Computed values

| formula | symmetry | system | functional | remark | result |
|---|---|---|---|---|---|
| FeSi-type ruthenium monosilicide | - | Pd interstitial (Pdᵢ), Δμ_i = 0 for all elements, relative to the elemental phases | r2SCAN with HSE06 band edges | an unsure finite-size correction; a lower state may be missing; not checked against measurements | formation energy with Fermi level in mid gap 5.06 eV; most stable charge with Fermi level in mid gap 0.00 e |
| orthorhombic tritantalum pentanitride | - | Pb replacing Ta (Pb_Ta), 8f Wyckoff site, 6 N neighbours at a mean 2.09 Å, elemental reservoirs | rev-vdW-DF2 with HSE06 band edges | not checked against measurements | formation energy with Fermi level in mid gap 7.49 eV; most stable charge with Fermi level in mid gap -1 e |
| tetragonal ordered In₀.₅Al₀.₅P | P4̄m2 | Ge replacing In (Ge_In), Δμ_i = 0 for all elements, relative to the elemental phases | r2SCAN with HSE06 band edges | not checked against measurements | formation energy with Fermi level in mid gap 0.95 eV; most stable charge with Fermi level in mid gap 1 e |
| argutite (germanium(IV) oxide) | - | Ar interstitial (Arᵢ), Δμ_i = 0 for all elements, relative to the elemental phases | DFT-HSE06 | a lower state may be missing; the guest may have taken a host atom's site; not checked against measurements | formation energy with Fermi level in mid gap 11.13 eV; most stable charge with Fermi level in mid gap 2 e; formation energy with Fermi level at valence band top (charge +2) 7.35 eV |
| cubic ordered InAs₀.₂₅P₀.₇₅ | P4̄3m | Te replacing P (Te_P), ordered compound, μ_i set to the pure elements | DFT-HSE06 | not checked against measurements | formation energy with Fermi level in mid gap -0.21 eV; most stable charge with Fermi level in mid gap 1 e; formation energy with Fermi level at valence band top (charge +1) -0.79 eV |
| cubic ordered Ga₀.₂₅Al₀.₇₅P | P4̄3m | Cr interstitial (Crᵢ), ordered compound, μ_i set to the pure elements | r2SCAN with HSE06 band edges | a lower state may be missing; not checked against measurements | formation energy with Fermi level in mid gap 1.48 eV; most stable charge with Fermi level in mid gap 1 e |
| cubic boron monoarsenide | - | Ar interstitial (Arᵢ), Δμ_i = 0 for all elements, relative to the elemental phases | rev-vdW-DF2 with HSE06 band edges | a lower state may be missing; not converged with the cell's size; not checked against measurements | formation energy with Fermi level in mid gap 10.62 eV; most stable charge with Fermi level in mid gap 0.00 e |
| BiSbTe3 | P2/m | Sc on Sb's site, an ordered alloy, with the pure elements as reservoirs | DFT-HSE06 | an unsure finite-size correction; a hybrid suits this metal reservoir poorly; not checked against measurements | formation energy with Fermi level in mid gap -3.26 eV; most stable charge with Fermi level in mid gap 0.00 e; formation energy with Fermi level at valence band top (charge 0) -3.26 eV |
| tetragonal ordered AlSb₀.₅As₀.₅ | P4̄m2 | Rh replacing Al (Rh_Al), ordered compound, μ_i set to the pure elements | r2SCAN+rVV10 with HSE06 band edges | not checked against measurements | formation energy with Fermi level in mid gap 1.71 eV; most stable charge with Fermi level in mid gap 0.00 e |
| B1 lead monoselenide | - | Si replacing Pb (Si_Pb), Δμ_i = 0 for all elements, relative to the elemental phases | rev-vdW-DF2 with HSE06 band edges | not checked against measurements | formation energy with Fermi level in mid gap 1.55 eV; most stable charge with Fermi level in mid gap 0.00 e |
| zinc blende boron monophosphide | F4̄3m | Pt interstitial (Ptᵢ), Δμ_i = 0 for all elements, relative to the elemental phases | rev-vdW-DF2 with HSE06 band edges | a lower state may be missing; not checked against measurements | formation energy with Fermi level in mid gap 6.61 eV; most stable charge with Fermi level in mid gap 0.00 e |
| tetragonal ordered Ga₀.₅Al₀.₅Sb | P4̄m2 | Ag replacing Ga (Ag_Ga), ordered compound, μ_i set to the pure elements | r2SCAN+rVV10 with HSE06 band edges | not checked against measurements | formation energy with Fermi level in mid gap 1.77 eV; most stable charge with Fermi level in mid gap -2 e |